First-principles data

SevenNet-l3i5 (machine-learned potential) run on D019 SnNi3, Ni_Sn^0, 24-atom supercell, Sn-rich conditions finished: E_f = 1.44 eV
DFT (PBE) run on Al2TaTi in Pmmm, #47, V_Ta^0, 32-atom supercell, referenced to the pure elements (remark: doubtful: it includes the strain energy of another functional's geometry) finished: E_f = 1.55 eV
DFT-LDA run on MoNbSe4 in P-6m2, #187, V_Mo^0, 24-atom supercell, referenced to the pure elements (remark: doubtful: it includes the strain energy of another functional's geometry) finished: E_f = 5.34 eV
PET-OMAD-S (machine-learned potential) run on Al2Ga4P5N in C2, #5, Ga_i^0, 36-atom supercell, referenced to the pure elements finished: E_f = 2.38 eV